AlP3 in R-3m, (10-11) surface, 10.2 Å film by LDA (remark: doubtful: it includes the strain energy of another functional's geometry) => specific surface energy 0.66 J m⁻²
TiTaNb2Co8 in P-4m2 by r²SCAN+rVV10 => D(E) averaged from about 0.4 eV below to about 0.4 eV above EF 1.095 states/eV per atom, spin polarisation of the electronic states near the Fermi level 1.15 %, largest on-site spin moment 1.574 μ_B
WIr2Al (110) in No. 123, 10.0 Å slab by PET-MAD-S 1.6 (machine-learned potential) => specific surface energy 3.02 J m⁻²
Ta4Co5 (100) in No. 139, 4.0 Å slab by WC (remark: doubtful: it includes the strain energy of another functional's geometry) => specific surface energy 3.59 J m⁻²
Sc5Sn2Sb in No. 140 by r²SCAN+SOC => D(E) averaged from about 0.4 eV below to about 0.4 eV above EF 1.061 states/eV per atom
IrCo in I41/amd by rVV10 => D(E) averaged from about 0.2 eV below to about 0.2 eV above EF 1.249 states/eV per atom, average band velocity magnitude at EF 3.712 10⁵ m/s, spin polarisation of the electronic states near the Fermi level -20.09 %, largest on-site spin moment 0.705 μ_B
TiTaNi2Si2 in No. 38, neutral silicon vacancy defect (Vac_Si) (14-fold site), 24-site supercell, all Δμ = 0 relative to the elemental phases by MS-B86bl (remark: doubtful: it includes the strain energy of another functional's geometry) => energy of formation 2.05 eV
MnRu5 in Amm2 by SevenNet-l3i5 (machine-learned potential) => V/N 13.6 Å³/atom
Hf3Zr2Ti2N7 (100) in No. 12, 9.8 Å slab by r²SCAN+SOC => D(E) averaged from about 0.2 eV below to about 0.2 eV above EF 0.379 states/eV per atom
InGeS3, Te substituting for S in a sheet, 4.17% Te by HSE06 (remark: doubtful) => VBM depth below vacuum 6.82 eV
Sc6Cu5Zn (010) in No. 65, 20.5 Å slab by GGA-PBEsol => D(E) averaged from about 0.2 eV below to about 0.2 eV above EF 0.744 states/eV per atom
Lu2TlF7 in Cmmm, (100) surface, 13.7 Å film by HISS => CBM depth below vacuum 2.05 eV